Computed values

compound, space group, system, functional, remark, net spin moment [Bohr magnetons per atom]
Ni₅Pt₂Fe₂, C2/m, "(100)-oriented surface, t_film = 12.0 Å", DFT (r2SCAN), -, 1.2
MnZrGe₂, P4/nmm, -, HISS, -, 1.0
Pt₃Co₂Fe, Cm, -, DFT (r2SCAN), -, 1.3
PuBr3-type NdBr₃, -, "two-dimensional crystal, 1-layer slab", rVV10+SOC, -, 0.7
Eu2RuH6, Fm-3m, "(110) surface, 10.4 Å film", DFT (r2SCAN), -, 1.6
CoMo₂W₂, Cm, -, HISS, -, 0.5
AlCo₃Mn₂, Cmmm, "(010)-oriented surface, t_film = 11.9 Å", optB88-vdW, -, 1.4
CrNaCs₂F₆, Fm3̄m, -, r²SCAN+rVV10, -, 0.3
CoIr₂, I4/mmm, "(101)-oriented surface, t_film = 10.3 Å", DFT-PBEsol, -, 0.5
Fe3PtNi4, P-1, -, hybrid DFT (HSE06), -, 1.6
Ag₂Cr₂SbS₆, C2/m, -, LDA+U, -, 0.5
CoPt, P4/nmm, "(001) surface, 7.2 Å film", hybrid DFT (HSE06), "doubtful: the cells may be in different spin or electronic states, so their differences needn't come from the stated change", 1.2
InFeZr₂, P4/mmm, "(110)-oriented surface, t_film = 11.1 Å", DFT (LDA), -, 0.0
Mn₃N₂, -, "(101)-oriented film, ca. 11 Å thick", DFT (r2SCAN), not the ground state, 2.0
Ni₂CaF₆, C2/m, -, DFT (r2SCAN), -, 0.4
MnCr₂TiO₈, Cm, -, DFT (r2SCAN), -, 0.6
Co₃Ir₄Ru, P4/mmm, "(110)-oriented surface, t_film = 7.5 Å", DFT-PBEsol, -, 0.5
TlVF₂, R3̄m, "(112̄0)-oriented surface, t_film = 6.5 Å", HSEsol, -, 0.7
Ti5MoMn6, -, "(001) film, about 12 Å thick ({110} on the underlying cubic axes), with Nb for the outermost Ti", DFT-PBEsol, -, 0.3
Ni₅Fe, P4/mmm, "(110)-oriented surface, t_film = 5.2 Å", hybrid DFT (HSE06), -, 1.3
Ni₅Pt₄, I4/mmm, "(100)-oriented surface, t_film = 7.8 Å", DFT (r2SCAN), -, 0.7
Sc5Co4Sn, P4/mmm, "(110) surface, 6.5 Å film", DFT-PBEsol, doubtful, 0.1
Fe₆BSiGe, P6̄, -, hybrid DFT (HSE06), -, 1.6
CrTaGe, P6̄2m, "(101̄0)-oriented surface, t_film = 5.8 Å", DFT-PBEsol, -, 0.5
IrCr₅, P4/mmm, "(110)-oriented surface, t_film = 6.0 Å", DFT-PBEsol, doubtful, 0.3
Ga₂CoFe₄, R3̄m, "(0001)-oriented surface, t_film = 5.8 Å", DFT-PBEsol, -, 1.6
Ni₅Pd, P3̄m1, "(101̄0)-oriented surface, t_film = 6.6 Å", DFT (r2SCAN), -, 0.7
Zr5RuCo4, P4/mmm, "(110) surface, 6.7 Å film", DFT (r2SCAN), -, 0.2
Zn₆TiSc₂, P6/mmm, "(101̄0)-oriented surface, t_film = 19.2 Å", hybrid DFT (HSE06), -, 0.2
CuAgF₃, Pnma, "(001)-oriented surface, t_film = 11.0 Å", hybrid DFT (HSE06), doubtful, 0.2
Co4Ni, C2/m, -, PBEsol+SOC, -, 1.4
Ta2Nb2CrN5, I4mm, -, BEEF-vdW, not the ground state, 0.3